CH3-functionalized a-SiO2 with 4.1 Si-CH3 sites per nm², C atom (in a molecule with no bond to the surface; bonded to H, 2 C and Hf; one of 8 alike) of intact adsorbed Hf(MeCp)2Me(OMe), surface coverage 0.69 nm⁻²
functional: HSE06 ΔSCF on r2SCAN+rVV10 geometries
remark: not checked against measurements; one small patch, and a learned potential made the glass
core-level C 1s binding-energy shift (relative to C bonded to H, 2 C and Hf in gaseous Hf(MeCp)2Me(OMe), 1.42, 1.42 and 2.50 Å from its heavy neighbours): -0.92 eV